Relaxed structures from a DFT study of these cases:
- an O vacancy with added NH near the interface of amorphous La2O3 on amorphous SiO2
- an O vacancy near the interface of amorphous La2O3 on amorphous SiO2

They can include metastable forms and reference structures, such as a clean host or a free molecule. Learned potentials proposed many of the starting structures, and made any amorphous part.

A periodic cell (HLa36NO123Si35, charge -2), relaxed in HSE06:
196
Lattice="11 0 0 0 11 0 0 0 26.0342" pbc="T T T"
Si 1.349 3.869 0.092
La 4.897 10.446 0.083
O 5.628 8.098 0.248
O 0.978 8.169 0.274
La 1.301 0.846 0.471
O 7.389 10.766 0.549
O 9.947 0.386 0.83
La 8.7 3.001 0.803
O 0.095 3.212 0.868
O 2.703 3.323 0.87
La 10.32 6.476 0.935
O 3.013 10.491 1.075
La 2.815 7.046 1.423
O 6.117 3.314 1.534
O 8.818 4.936 2.232
O 5.386 10.622 2.413
O 9.429 8.2 2.507
La 7.195 9 2.532
O 0.912 6.21 2.61
O 8.579 2.028 2.844
La 6.484 5.348 2.807
O 1.224 0.833 2.897
O 4.108 5.69 2.902
La 10.034 0.01 3.311
O 2.966 8.346 3.344
La 6.329 1.583 3.44
La 2.716 3.83 3.388
La 3.144 10.666 3.477
O 4.012 2.129 4.005
O 6.379 7.465 4.045
La 9.539 3.842 4.292
La 10.995 7.474 4.292
O 7.883 10.211 4.374
O 6.927 4.066 4.523
O 0.942 3.647 4.895
O 0.195 9.694 4.887
O 10.068 1.594 5.046
La 3.995 7.122 4.961
O 3.563 4.85 5.559
O 9.838 5.794 5.614
O 6.381 1.508 5.721
La 1.171 1.503 5.861
O 1.748 7.293 6.018
O 2.871 10.739 5.962
La 7.351 8.536 6.14
La 5.359 3.514 6.25
La 8.455 0.965 6.541
La 1.458 5.086 6.822
O 5.177 8.247 6.796
La 1.293 9.38 7.035
O 8.746 3.076 7.556
O 7.311 10.292 7.645
O 10.572 0.024 7.675
O 1.425 2.753 7.762
La 8.767 5.597 7.818
O 8.804 7.909 7.848
La 4.806 10.516 7.774
O 6.324 4.866 8.007
O 4.995 2.021 8.273
O 10.898 5.246 8.593
O 2.754 9.873 8.663
O 2.909 5.317 8.761
La 4.738 6.845 9.186
La 9.31 9.776 9.224
La 7.001 2.928 9.266
La 10.519 2.893 9.274
La 3.135 2.909 9.409
O 5.202 9.213 9.765
O 8.832 1.341 10.016
O 8.583 4.464 10.124
La 1.241 6.089 10.498
O 0.093 8.674 10.545
O 1.155 3.676 10.726
O 2.586 1.238 10.933
La 2.79 9.737 10.925
O 6.258 6.631 11.039
N 3.227 7.282 11.033
O 4.116 3.794 11.515
O 8.471 9.835 11.464
O 6.467 2.407 11.55
La 6.337 8.87 11.692
La 8.009 5.402 12.102
La 8.462 1.156 12.219
Si 5.348 3.203 12.402
O 4.851 10.588 12.417
La 1.963 2.592 12.581
O 10.641 6.291 12.581
La 10.305 8.781 12.706
La 4.173 6.163 12.847
O 10.846 1.629 12.91
O 5.983 4.483 13.136
O 1.899 5.067 13.122
O 1.497 9.893 13.107
O 8.7 3.415 13.243
O 4.601 2.113 13.411
O 8.231 7.584 13.434
Si 4.751 0.502 13.712
Si 0.55 5.667 13.784
O 5.721 7.772 13.873
H 2.918 7.808 14.025
O 9.57 10.742 14.018
Si 10.572 0.94 14.367
O 3.418 0.163 14.55
O 6.135 0.36 14.6
O 10.721 4.501 14.574
Si 7.141 7.773 14.62
Si 1.994 10.357 14.565
Si 9.398 3.562 14.674
O 0.904 6.827 14.878
O 0.959 0.521 15.097
O 9.849 2.116 15.263
O 3.613 6.196 15.371
Si 2.334 7.492 15.409
O 7.383 9.181 15.416
O 2.065 9.147 15.612
O 8.322 4.208 15.71
O 7.334 6.646 15.78
Si 6.723 10.558 15.887
O 5.707 4.668 16.253
Si 7.25 5.178 16.414
Si 4.269 5.343 16.579
O 7.821 0.452 16.674
O 5.494 10.291 16.908
O 3.18 4.2 16.966
O 2.247 7.296 17.102
O 0.98 2.862 17.719
O 4.529 6.325 17.85
Si 8.299 1.184 18.017
O 7.661 5.206 18.005
O 9.905 1.339 18.127
O 7.603 2.632 18.192
Si 2.413 3.46 18.156
Si 3.351 7.381 18.246
Si 5.21 9.851 18.426
O 3.979 8.844 18.474
O 3.383 2.247 18.59
Si 10.782 2.545 18.755
O 9.809 3.833 18.935
Si 8.191 3.972 18.898
O 6.563 9.155 19.041
O 4.839 0.162 19.312
O 7.855 0.373 19.333
O 2.021 4.434 19.401
O 2.78 6.916 19.679
Si 3.772 1.259 19.793
Si 7.631 9.933 19.977
O 0.401 2.153 20.21
O 9.083 9.238 20.192
O 2.454 0.499 20.336
O 7.685 4.076 20.43
Si 2.532 5.538 20.457
O 4.396 2.205 20.958
Si 1.119 1.006 21.107
O 3.886 4.886 21.064
O 0.35 8.22 21.16
O 0.052 10.812 21.202
Si 10.274 9.412 21.296
O 6.891 10.145 21.387
O 1.512 5.942 21.668
Si 4.399 3.568 21.826
Si 7.466 3.823 22
Si 1.37 7.488 22.188
O 2.895 8.089 22.169
O 5.885 3.863 22.337
O 1.631 1.562 22.538
O 8.021 2.376 22.505
O 9.544 9.374 22.722
O 8.143 5.003 22.848
Si 6.328 10.093 22.863
O 4.774 9.691 23.002
O 3.498 3.357 23.154
Si 3.886 8.388 23.392
O 6.393 0.545 23.563
O 0.866 7.775 23.693
O 7.174 9.025 23.725
Si 2.474 2.216 23.766
O 4.907 7.208 23.779
Si 7.551 1.655 23.893
Si 8.754 8.698 23.927
O 8.991 7.126 24.014
Si 8.291 5.687 24.304
O 8.793 0.862 24.584
O 1.385 3.008 24.681
O 0.956 10.336 24.727
O 3.395 1.364 24.776
O 3.057 8.722 24.751
O 6.956 2.698 24.933
Si 1.357 8.826 24.902
O 6.847 5.99 25.004
Si 5.48 6.837 25.279
O 9.199 9.313 25.342
O 9.18 4.92 25.357
La 4.839 3.494 25.765
Si 8.826 10.816 25.879
O 1.338 5.443 25.989
O 4.489 5.771 25.959

A periodic cell (HLa36NO123Si35, charge -2), relaxed in HSE06:
196
Lattice="11 0 0 0 11 0 0 0 26.0342" pbc="T T T"
Si 1.307 3.88 0.042
La 4.878 10.447 0.071
O 5.584 8.082 0.219
O 0.932 8.201 0.287
La 1.261 0.857 0.471
O 7.364 10.746 0.528
O 9.915 0.389 0.82
La 8.672 3.005 0.804
O 0.068 3.214 0.834
O 2.666 3.342 0.813
La 10.292 6.484 0.937
O 2.984 10.503 1.034
La 2.797 7.035 1.353
O 6.093 3.32 1.532
O 8.799 4.928 2.212
O 5.37 10.609 2.387
O 9.418 8.229 2.525
La 7.164 9.014 2.521
O 0.889 6.165 2.578
O 8.534 2.016 2.833
La 6.472 5.344 2.822
O 4.109 5.721 2.768
O 1.143 0.78 2.88
La 2.711 3.847 3.318
O 2.887 8.323 3.288
La 9.972 10.974 3.298
La 3.127 10.657 3.42
La 6.256 1.625 3.464
O 3.91 2.043 3.85
O 6.351 7.474 4.014
La 9.523 3.834 4.267
La 0.014 7.435 4.284
O 7.826 10.204 4.401
O 6.9 4.044 4.515
O 0.967 3.635 4.887
La 3.995 7.162 4.876
O 0.1 9.676 4.946
O 10.022 1.578 5.031
O 3.655 4.861 5.322
O 9.695 5.846 5.479
O 6.298 1.564 5.742
La 1.156 1.436 5.762
O 2.843 10.636 5.845
O 1.781 7.241 6.031
La 7.407 8.452 6.104
La 5.352 3.646 6.377
La 8.362 0.97 6.492
La 1.714 4.951 6.799
O 5.215 8.183 6.782
La 1.272 9.347 6.989
O 8.835 3.053 7.573
O 7.35 10.22 7.61
O 1.56 2.607 7.681
O 10.563 0.196 7.767
La 8.932 5.598 7.782
O 8.957 7.926 7.788
La 4.843 10.454 7.763
O 6.552 4.987 7.922
O 3.588 4.748 8.191
O 5.197 1.958 8.361
O 0.083 5.114 8.489
O 2.715 10.038 8.547
La 4.792 6.69 9.022
La 10.632 2.625 9.11
La 9.296 9.794 9.176
La 7.121 3.035 9.296
La 3.242 2.686 9.377
O 5.095 9.143 9.734
O 8.779 1.39 10.058
O 8.67 4.666 10.141
O 0.073 8.62 10.491
O 1.205 3.523 10.634
La 0.909 5.926 10.556
N 2.944 6.937 10.579
La 2.583 9.468 10.733
O 2.707 1.056 11.022
O 6.062 6.561 11.034
O 8.477 9.826 11.402
O 4.081 3.807 11.497
O 6.593 2.814 11.603
La 6.265 8.875 11.662
La 7.904 5.347 12.128
La 8.322 1.113 12.243
H 4.038 8.687 12.339
Si 5.328 3.378 12.437
O 5.929 0.083 12.528
La 2.034 2.503 12.521
La 4.074 6.291 12.591
O 10.576 6.302 12.695
La 10.192 8.783 12.652
O 10.906 1.572 12.85
O 1.458 9.631 12.979
O 5.817 4.677 13.238
O 1.84 5.079 13.162
O 8.759 3.404 13.299
O 8.159 7.596 13.365
O 4.678 2.243 13.455
Si 5.034 0.667 13.705
Si 0.518 5.674 13.856
O 5.671 7.66 13.906
O 3.57 0.02 14.004
O 9.622 10.721 14.038
Si 10.679 0.893 14.3
Si 2.167 10.233 14.267
Si 7.102 7.76 14.585
Si 9.438 3.535 14.733
O 10.69 4.589 14.743
O 1.141 0.371 14.904
O 0.949 6.905 14.902
O 6.008 0.606 15.014
O 10.029 2.095 15.251
O 2.508 9.005 15.295
O 7.294 9.228 15.304
O 3.496 6.431 15.42
O 8.277 4.121 15.747
Si 2.228 7.476 15.7
O 7.458 6.662 15.759
Si 6.683 10.53 15.999
O 5.656 4.849 16.234
Si 7.26 5.199 16.392
Si 4.23 5.505 16.576
O 7.847 0.294 16.83
O 3.126 4.374 16.97
O 5.474 10.101 16.989
O 2.078 7.498 17.322
O 0.999 2.896 17.73
O 4.441 6.5 17.843
O 7.619 5.189 17.997
Si 8.322 1.153 18.09
O 9.929 1.343 18.143
O 7.608 2.601 18.19
Si 2.411 3.549 18.156
Si 3.288 7.494 18.404
Si 5.196 9.867 18.539
O 3.441 2.378 18.567
O 3.9 8.94 18.696
Si 10.786 2.571 18.757
O 9.796 3.85 18.905
Si 8.172 3.957 18.884
O 6.538 9.182 19.169
O 4.872 0.266 19.29
O 1.986 4.487 19.417
O 7.9 0.411 19.451
Si 3.784 1.347 19.761
O 2.751 6.933 19.792
Si 7.634 9.966 20.067
O 2.448 0.576 20.24
O 0.382 2.189 20.223
O 9.07 9.234 20.232
O 7.672 4.053 20.418
Si 2.492 5.537 20.531
O 4.39 2.242 20.964
Si 1.127 1.024 21.077
O 3.861 4.897 21.091
O 0.317 8.204 21.184
O 0.087 10.803 21.165
Si 10.274 9.425 21.32
O 6.891 10.21 21.462
O 1.472 5.93 21.736
Si 4.395 3.588 21.855
Si 7.461 3.813 21.994
Si 1.329 7.489 22.23
O 2.843 8.111 22.188
O 5.882 3.893 22.343
O 1.661 1.55 22.505
O 7.982 2.352 22.493
O 9.538 9.431 22.743
O 8.163 4.983 22.829
Si 6.292 10.12 22.919
O 4.736 9.715 23.019
O 3.489 3.365 23.17
Si 3.852 8.403 23.399
O 6.335 0.569 23.627
O 4.894 7.23 23.732
O 0.817 7.786 23.723
Si 2.46 2.213 23.761
O 7.155 9.048 23.755
Si 7.529 1.66 23.904
O 8.968 7.138 23.941
Si 8.74 8.712 23.924
Si 8.286 5.698 24.276
O 8.767 0.843 24.567
O 1.341 3.001 24.638
O 0.937 10.356 24.709
O 3.377 1.366 24.771
O 3.023 8.708 24.764
O 6.966 2.73 24.931
Si 1.321 8.847 24.917
O 6.836 6.009 24.957
Si 5.457 6.833 25.231
O 9.166 4.951 25.347
O 9.192 9.298 25.349
La 4.821 3.49 25.766
O 1.287 5.454 25.929
O 4.449 5.754 25.856
Si 8.804 10.806 25.87

A periodic cell (La36O124Si35), relaxed in r2SCAN:
195
Lattice="11 0 0 0 11 0 0 0 26.0342" pbc="T T T"
La 4.826 10.468 0.056
La 1.199 0.849 0.313
O 4.695 5.798 0.317
O 5.856 8.142 0.269
O 0.926 8.129 0.414
O 7.321 10.854 0.534
O 2.664 3.551 0.651
O 9.877 0.425 0.83
La 8.62 2.972 0.791
O 0.064 3.218 0.847
La 10.129 6.506 0.896
O 2.914 10.545 1.005
O 5.869 3.169 1.536
La 2.617 6.702 1.498
O 8.587 5.004 2.121
La 7.166 9.029 2.416
O 5.284 10.562 2.395
O 0.592 6.014 2.593
O 1.197 1.114 2.727
O 9.456 8.43 2.658
La 6.223 5.291 2.771
O 8.482 2.064 2.853
La 2.466 3.4 3.089
O 2.535 8.153 3.235
La 10.002 0.183 3.304
O 3.885 5.422 3.332
La 2.918 10.546 3.372
La 6.199 1.514 3.461
O 6.289 7.477 3.872
O 3.716 1.884 4.128
La 9.566 4.043 4.169
La 0.201 7.703 4.172
O 7.844 10.422 4.324
O 6.891 4.024 4.534
O 1.033 3.712 4.84
O 0.627 10.094 4.855
O 10.058 1.788 5.043
La 4.012 7.389 5.041
O 3.571 9.735 5.542
O 9.954 5.833 5.593
O 6.092 1.42 5.785
La 1.199 1.526 5.886
La 7.671 8.583 5.928
O 1.714 7.42 5.971
La 5.415 3.791 6.335
La 8.337 1.201 6.45
La 1.387 5.183 6.642
O 3.812 5.522 6.796
O 5.632 8.136 6.808
La 1.555 9.419 7.086
La 4.939 10.693 7.092
O 9.376 8.177 7.441
O 7.451 10.341 7.483
O 1.51 2.994 7.62
O 8.709 3.255 7.61
O 2.779 0.486 7.675
O 10.568 0.527 7.703
La 8.912 5.843 7.842
O 6.519 5.131 7.959
O 5.277 2.36 8.289
O 0.01 5.253 8.498
O 3.309 8.77 8.477
La 4.795 6.914 8.629
La 10.525 2.591 8.998
La 9.339 9.907 9.095
La 3.137 2.274 9.186
La 7.088 3.269 9.405
O 8.719 1.396 9.993
O 2.869 6.063 10.332
O 0.268 9.184 10.339
O 9.072 4.557 10.421
O 1.253 3.188 10.612
La 2.622 9.498 10.621
La 0.549 5.377 10.716
O 2.915 0.826 10.964
O 4.633 8.06 11.048
O 2.146 7.063 11.16
O 8.647 9.876 11.427
O 4.18 3.682 11.454
O 6.785 2.863 11.749
La 6.562 8.825 11.844
La 8.488 1.119 12.218
O 6.047 0.074 12.4
Si 5.42 3.369 12.448
La 8.167 5.225 12.38
La 2.207 2.328 12.524
La 4.009 6.216 12.511
La 10.372 8.77 12.539
O 0.071 1.431 12.877
O 10.547 6.141 12.872
O 1.724 9.437 12.95
O 1.812 4.832 13.187
O 5.814 4.755 13.186
O 9.023 3.3 13.388
O 8.228 7.638 13.393
O 4.818 2.202 13.478
Si 5.208 0.617 13.649
O 5.732 7.623 13.821
O 3.771 10.889 13.917
Si 0.583 5.529 13.977
O 9.824 10.54 14.071
Si 10.851 0.741 14.33
Si 2.376 10.097 14.251
Si 7.143 7.669 14.612
O 1.35 0.235 14.869
O 6.223 0.496 14.917
Si 9.606 3.385 14.876
O 1.119 6.816 14.874
O 10.798 4.506 14.976
O 10.21 1.927 15.31
O 2.743 8.882 15.278
O 3.638 6.298 15.402
O 7.287 9.07 15.442
O 7.487 6.44 15.638
Si 2.391 7.365 15.698
O 8.34 3.914 15.794
Si 6.735 10.455 16.04
O 5.709 4.654 16.246
Si 7.308 5.021 16.391
Si 4.301 5.354 16.596
O 7.885 0.189 16.91
O 3.15 4.264 16.964
O 5.437 10.163 16.963
O 2.189 7.388 17.305
O 1.008 2.826 17.746
O 4.515 6.353 17.865
O 7.661 5.102 17.986
Si 8.346 1.064 18.173
O 9.951 1.27 18.175
O 7.613 2.508 18.248
Si 2.426 3.47 18.174
Si 3.379 7.387 18.416
Si 5.238 9.829 18.519
O 3.452 2.3 18.609
O 3.992 8.839 18.673
Si 10.805 2.5 18.786
Si 8.18 3.88 18.916
O 9.803 3.772 18.956
O 6.624 9.151 19.062
O 4.902 0.191 19.333
O 2.005 4.439 19.414
O 7.964 0.34 19.561
Si 3.798 1.263 19.798
O 2.795 6.886 19.81
Si 7.657 9.861 20.093
O 0.414 2.117 20.244
O 2.466 0.473 20.269
O 9.08 9.118 20.327
O 7.625 4.027 20.428
Si 2.526 5.479 20.532
O 4.393 2.161 21.015
O 3.922 4.844 21.047
Si 1.137 0.934 21.088
O 0.085 10.724 21.201
O 0.366 8.126 21.286
Si 10.3 9.333 21.398
O 6.796 9.999 21.445
O 1.515 5.832 21.76
Si 4.402 3.54 21.851
Si 7.45 3.78 22.006
Si 1.364 7.371 22.32
O 2.899 7.958 22.32
O 5.875 3.823 22.415
O 1.663 1.48 22.515
O 8.004 2.323 22.485
O 8.142 4.982 22.818
O 9.589 9.34 22.841
Si 6.294 9.998 22.943
O 3.438 3.394 23.15
O 4.756 9.571 23.193
O 6.36 0.486 23.573
Si 3.867 8.254 23.561
Si 2.426 2.228 23.729
O 0.852 7.631 23.825
O 7.182 8.947 23.78
Si 7.542 1.588 23.869
O 4.856 7.053 23.982
Si 8.759 8.647 24.013
O 8.995 7.07 24.123
Si 8.304 5.602 24.3
O 8.788 0.774 24.53
O 1.256 2.991 24.579
O 0.899 10.204 24.72
O 3.342 1.4 24.767
O 6.968 2.644 24.916
O 3.03 8.604 24.913
O 6.859 5.858 25.039
Si 1.326 8.715 25.014
O 9.212 4.792 25.302
Si 5.585 6.809 25.445
O 9.135 9.262 25.462
La 4.855 3.515 25.631
O 1.117 5.496 25.843
Si 8.77 10.811 25.886
Si 1.209 3.921 25.978
